Calculated properties

MoReS4 (P-6m2), at 1 GPa / PBE+D3(BJ) / volumetric strain -1.754 %
MgCd3O4 (P3m1) / r²SCAN / density ρ 5.758 g cm⁻³ / average nearest-neighbour interatomic distance 2.111 Å / lattice parameter a 3.513 Å / unit-cell edge length c 11.48 Å / average Cd-site bond length (4 nearest neighbors) 2.189 Å
ordered Sn0.5Si0.5C (P63mc), +3% shear strain between [1-100] and [0001] / r²SCAN / calculated smallest valence-to-conduction band gap at the same k-point 2.478 eV
CoPtOSe (R3m) / PBEsol / mean Fermi speed 2.836 10⁵ m/s
TlHg3 (Pm-3m), on the lattice of MgHg3 / r²SCAN / average nearest-neighbour interatomic distance 3.167 Å / average Tl-site bond length (12 nearest neighbors) 3.167 Å
InSnO3Br (Pmmm) / PBEsol / lattice parameter a 3.596 Å / b 4.001 Å / unit-cell edge length c 6.594 Å / density ρ 6.325 g cm⁻³ / average nearest-neighbour interatomic distance 2.116 Å / shortest In–X distance (X in the first shell) 2.001 Å
ordered Sn0.5Ge0.5Si2N4 (Pm), -1.2% uniaxial strain along [100] / PBE+D3 / reciprocal of the direction-averaged inverse hole effective mass 1.422 m₀
Ag2Br3 (R-3c) / r²SCAN / formation enthalpy -0.48 eV/atom
ordered Ba0.5Sr0.5O (R-3m), -4.5% biaxial strain in the (0001) plane, other dimensions held / rigid-ion Morse (force field) / energy relative to the unstrained structure 38.64 meV atom⁻¹ / average in-plane stress (σxx + σyy)/2 (tensile > 0) -8.108 GPa
GeSi5 (Pmma), at 1.5 GPa / PBE / V/N 20.7 Å^3/atom
ordered InSe0.625S0.375 (P3m1) / PBEsol+D3 / calculated smallest valence-to-conduction band gap at the same k-point 0.451 eV
ReW3S4Se4 (P3m1), +1% biaxial strain in the (0001) plane / r2SCAN+D3(BJ) / V/N 19.4 Å^3/atom
WMoS2Se2, sheet / PET-MAD-S 1.6+D3(BJ) (machine-learned potential) (remark: without LO-TO splitting) / ω_max(Γ) 398 1/cm
Ga3AlP4 (P3m1), +2% uniaxial strain along [0001], other dimensions held / GW (G0W0@PBEsol) / calculated smallest valence-to-conduction band gap at the same k-point 2.372 eV
rock-salt MgS (Fm-3m) / PBEsol / reciprocal of the direction-averaged inverse hole effective mass 0.483 m₀
CuAgGa2Se4 (I-4) / SevenNet-l3i5 (machine-learned potential) / formation enthalpy -0.46 eV/atom